Simulation summary

Crystal  Case  Theory  Minimum adsorbate–surface O–Ru distance [Å]
atomic O coadsorbed with 7.9 preadsorbed CO per nm² on Ru(0001)  1.02 nm² cell  rev-vdW-DF2  1.99